Simulation summary

HSE06 gives lead indium niobate in Amm2 a calculated band-gap energy of 4.0 eV. r2SCAN+rVV10 gives Zr2GeAsTe2 in P-4m2 a volume per atom of 24 A^3/atom. r2SCAN+rVV10 gives PdPtTe2 in P-3m1 a volume per atom of 22 A^3/atom. r2SCAN gives SrCaNF in F-43m a volume per atom of 17 A^3/atom. r2SCAN predicts that BaSiN2 in I-42d (remark: without LO-TO splitting) has a highest-frequency Γ mode without LO–TO splitting of 996 cm⁻¹. r2SCAN predicts that cristobalite-type boron arsenate has a calculated min. direct gap of 6.00 eV. r2SCAN+rVV10 predicts that zinc nitride fluoride in P41212 has a ΔHf of -1.0 eV/atom. Boltzmann equation in r2SCAN+rVV10 predicts that BaCdAsF in P4/nmm (temperature: 300) has a mean κ_lat at T = 300 K obtained by solving the phonon Boltzmann equation with r2SCAN force constants of 3.59 W/m-K. r2SCAN predicts that Li2ZnGe in F-43m has a low-frequency dielectric constant of 32. r2SCAN predicts that CaZn in Pm-3m has a phonon-limited resistivity at 300 K along the most conductive direction (r2SCAN) of 14.16 μΩ·cm, a resistivity ratio of the least conductive to the most conductive direction at the r2SCAN level of 1, a phonon-limited resistivity at 77 K from the Ziman formula (r2SCAN) of 2.90 μΩ·cm, a phonon-limited (1/ρ)(dρ/dT) at T = 300 K from r2SCAN of 0.35 % per K, a Drude relaxation time at 300 K of 8.6 fs and a r2SCAN plasma frequency of 6.32 eV. DD-r2SCANH with spin-orbit coupling gives Ca2RhH7 in R-3m a calculated band-gap energy of 5.6 eV. r2SCAN predicts that BiI2Cl in C2/m has a lightest principal electron mass of 0.15 m_0, an electron effective mass in the heaviest direction of 14.97 m_0, an electron DOS mass of 1.51 m_0, an energy separation to the next conduction band at the CBM of 1.23 eV, a closest approach in energy of the next band to the lowest conduction band in the vicinity of the CBM of 0.44 eV and a minimum eigenvalue of the hole effective-mass tensor of 0.77 m_0. r2SCAN predicts that rubidium lutetium double phosphate in P-3 has an electronic contribution to the dielectric constant of 2.67, a lowest optical phonon frequency at Γ of 11 cm⁻¹ and a highest zone-centre vibrational frequency including the LO shift of 1153 cm⁻¹. r2SCAN, from the optical spectrum gives Sr2ReO3N in Immm a Drude plasma frequency of 4.52 eV. HSE06 gives Sr3PbSe3S in Pm-3m a calculated band-gap energy of 1.8 eV. In experiments on SnO2 (P42/mnm), the static permittivity is 12.5. r2SCAN+rVV10 gives stannic oxide in Pnma a low-frequency dielectric constant of 9.